{"formula": "Mo₂W (010) surface", "sg": "Fmmm", "case": "11.1 Å film", "xc": "DFT (LDA)", "work function Φ [eV]": 4.88}